First-principles data

W on In's site near the interface of amorphous HfO2 on amorphous In3GaZn2O8, 1.3 Å into the amorphous In3GaZn2O8 from interface 1 / r²SCAN (remark: one site in one model; one charge is only metastable; the glass itself may hold the carrier; includes a wider rearrangement of the stack; the same calculation in HSE06 missed its lab check) / transition level above valence band of amorphous In3GaZn2O8 (+3/+2) 2.17 eV / transition level above valence band of amorphous In3GaZn2O8 (+3/+1) 1.52 eV
V_O with 2 added H near the a-Al2O3/a-In3GaZn2O8 interface, 5.2 Å into the amorphous Al2O3 from interface 1 / TASK (remark: one site in one model; the passivant doesn't stay bonded at the defect; the same calculation in HSE06 missed its lab check) / transition level above valence band of amorphous In3GaZn2O8 (+4/+2) 0.61 eV